Q: What does HSE06 hybrid DFT give for the complex formed by a calcium-on-hafnium substitution and an yttrium-on-hafnium substitution in monoclinic HfO₂ (remark: the host may rearrange around Ca_Hf–Y_Hf(0); shallow levels aren't counted)?
A: The highest stable charge is 0 e.